We ran DFT (r2SCAN) on orthorhombic TiPdGeSi (Pmn21) and found that its density of states within about 0.2 eV of the Fermi level is 0.305 states/eV per atom.

We ran HSEsol+SOC on monoclinic Au4Ag2Sn3 (C2/m) and found that its density of states within about 0.2 eV of the Fermi level is 0.243 states/eV per atom.